Simulation summary

According to RPBE, H grain-boundary diffusion in fcc Al along the Σ5 (310)[001] symmetric tilt boundary (remark: the same calculation in r2SCAN missed its lab check) has an activation energy including any defect formation (along [001]) of 0.22 eV, an activation energy including any defect formation (along [1-30]) of 0.27 eV, an activation energy in the easiest direction minus the bulk's of 0.04 eV and an activation energy in the easiest direction minus the bulk's, plus the segregation energy of -0.23 eV.

According to RPBE, Mn grain-boundary diffusion in fcc Rh along the Σ5 (210)[001] symmetric tilt boundary (remark: the same calculation in r2SCAN missed its lab check) has an activation energy including any defect formation (along [001]) of 1.63 eV, an activation energy including any defect formation (along [1-20]) of 1.92 eV, an activation energy in the easiest direction minus the bulk's of -1.70 eV and an activation energy in the easiest direction minus the bulk's, plus the segregation energy of -1.79 eV.

At the PBEsol level, S transport along the Σ7 symmetric tilt grain boundary of fcc Ir (boundary plane (321), tilt axis [1̄11]) (remark: the same calculation in r2SCAN missed its lab check) shows an activation energy including any defect formation (along [-111]) of 2.26 eV, an activation energy including any defect formation (along [1-45]) of 2.81 eV, an activation energy in the easiest direction minus the bulk's of -0.76 eV and an activation energy in the easiest direction minus the bulk's, plus the segregation energy of -2.79 eV.

At the PBEsol level, C diffusion along the Σ13 (431)[-111] symmetric tilt grain boundary in fcc Cu (remark: the same calculation in r2SCAN missed its lab check) shows an activation energy including any defect formation (along [-111]) of 0.91 eV, an activation energy including any defect formation (along [2-57]) of 1.18 eV, an activation energy in the easiest direction minus the bulk's of -0.29 eV and an activation energy in the easiest direction minus the bulk's, plus the segregation energy of -1.19 eV.

According to PBEsol, Zr diffusion in bulk hcp Ru (remark: the same calculation in r2SCAN missed its lab check) has an activation energy including any defect formation of 5.02 eV.

According to RPBE, Au diffusion along the coincidence interface of Ir(111) with O-terminated α-quartz SiO2(0001) (matched at 13:4 surface cells, rotated by 13.9°, SiO2 strained by -0.4% and -0.4%) (remark: the same calculation in r2SCAN missed its lab check; an idealized interface; may depend on the cell's width) has an activation energy including any defect formation (along [-101]) of 2.66 eV, an activation energy including any defect formation (along [1-21]) of 2.66 eV, an activation energy in the easiest direction minus the bulk's of -1.06 eV and an activation energy in the easiest direction minus the bulk's, plus the segregation energy of -2.60 eV.